| compound | system | method | remark | Si 2p core-level shift with respect to the mean binding energy in the a-SiO2 interior [eV] |
|---|---|---|---|---|
| orthorhombic HfO2(100) film on an amorphous SiO2 substrate | Si atom (bonded to 4 O at 1.60 to 1.63 Å; 0.6 Å into the amorphous SiO2 from the interface) in a stack | HSE06 ΔSCF | atoms' shifts narrowly missed their lab check; one small model of the interface; the frozen core made Si's shifts 12% too large in test molecules | -0.73 |